DFT results

compound & space group & case & theory & result \\
\hline
monoclinic ordered Cd0.5Hg0.5S0.5Se0.5 & Cm & - & Stillinger-Weber (force field) & transverse sound velocity v_t of the polycrystalline aggregate 2.045 km s⁻¹; elastic Debye temperature θ_D 228.3 K \\
trigonal Bi3SeTe2 & P-3m1 & Mo substitutional on Bi (site 2 of 3), 1 in every 18 substituted & mBEEF & total magnetization of the cell 2.999 Bohr magnetons; largest atomic spin magnetic moment 2.477 Bohr magnetons \\